Computed values

SCAN gives PbSiGe10 (P1, No. 1) a formation energy of 0.21 eV/atom.

SevenNet-l3i5+D3(BJ) (machine-learned potential) predicts that ordered Mg0.25Cd0.75O (Pm, No. 6) has a formation energy of -1.42 eV/atom.